Formula & Space group & Theory & Mass density [g/cm³] & Formation energy with respect to competing phases [meV/atom] & Cohesion energy [eV atom⁻¹] & Electronic DOS g(E_F) [per eV per atom] \\
\hline
Ba2HfRuSiO3 & P4/nmm & r²SCAN & 7.29 & 100 & 6.16 & 0.22 \\